Task: estimate the r2SCAN result for Bi2SnCd (space group Fm-3m).
Answer: cell volume per atom 28.7 Å³/atom

Q: What does r2SCAN give for Pb5Mg2S5Se2 (space group Cm) (-3% uniaxial strain along [010])?
A: The a-axis length is 18.19 Å, the lattice parameter b is 3.965 Å, the c-axis lattice parameter is 10.19 Å, the D_calc is 6.768 g/cm^3, the mean nearest-neighbour distance is 2.752 Å and the shortest bond length from Se to its first coordination sphere is 2.842 Å.

Task: estimate the MACE-MPA-0 (machine-learned potential) result for InYOSe2 (space group P4/nmm).
Answer: cell volume per atom 22.0 Å³/atom

Task: estimate the r2SCAN result for triclinic Mo2Ag2O7 (remark: doubtful).
Answer: me* 2.10 m_e

Task: estimate the PBEsol result for Pd6GaTe (space group P4/mmm).
Answer: bulk elastic modulus 175 GPa

Q: What does r2SCAN+D3(BJ) give for BiCs2SbO4 (space group C2)?
A: The hole conductivity effective mass (directional harmonic mean) is 3.770 m_e.

Task: estimate the BEEF-vdW result for VSeS (space group Pm) (on the lattice of TaSeS).
Answer: magnetization M 0.33 Bohr magnetons per atom

Q: What does r2SCAN give for PbSnCd2PAs3 (space group P1) (+1% biaxial strain in the (001) plane)?
A: The total energy per atom referenced to zero strain is 1.067 meV/atom and the ⟨σ∥⟩ (tension positive) is 0.652 GPa.

Task: estimate the r2SCAN result for Pb2CoLa (space group Cmcm).
Answer: D_calc 10.05 g/cm^3, mean nearest-neighbour distance 2.751 Å, a-axis length 4.659 Å, lattice parameter b 18.36 Å, c-axis lattice parameter 4.730 Å and average distance from the Pb site to its first coordination shell 2.599 Å

Q: What does LAK give for SnGa2ZnN4 (space group Pm)?
A: The calculated bandgap is 0.82 eV.

Q: What does r2SCAN give for NiTa2 (space group I4/mmm)?
A: The elastic constant C44 is 59.70 GPa.

Q: What does r2SCAN give for Ga2Al2N3As (space group P3m1) (-1.2% uniaxial strain along [0001])?
A: The cell volume per atom is 13.3 Å³/atom.